DFT results

Task: estimate the one-shot HSE06 on r2SCAN+rVV10 orbitals and geometries result for a free-standing (011) film of 8 cation layers cut from monoclinic (P21/c) Hf0.5Zr0.5O2 (Hf and Zr in alternate planes, with 1 HCl taken up on each face per 38 Å² cell) (remark: not checked against measurements; sensitive to the arrangement of H).
Answer: change in ionisation energy from the bare film (from the bulk band edge, mean of both faces) 1.68 eV

Task: estimate the r2SCAN+rVV10 result for an isolated slab with 8 metal-atom layers built from bulk P42/nmc HfO2 in the (112) orientation (reference cell for hkl: 3.6 × 3.6 × 5.2 Å, adsorbate loading per face: 4 H2O per 36 Å²) (remark: not checked against measurements; the bare film is only metastable; it may have no barrier to the lower form; sensitive to the arrangement of H; only metastable).
Answer: change in ionisation energy from the bare film (from the bulk band edge, mean of both faces) 0.00 eV